| Compound | Case | Functional | Remark | Antisite-induced change in W$_{sep}$ per atom, Rice–Wang thermodynamic model, antisite on the TaN fracture surface (negative if embrittling) [eV] |
|---|---|---|---|---|
| Si substituting for Ni at the coincidence interface of Si-terminated NiSi2(111) with Ta-terminated WC-type TaN(0001) | one antisite atom per 0.88 nm², matched at 7:12 surface cells, rotated by 10.9°, TaN strained by -1% and -1% | PBEsol | the same calculation in r2SCAN missed its lab check; an idealized interface, with no sites tried inside the TaN; the conductor would break within itself first | -0.06 |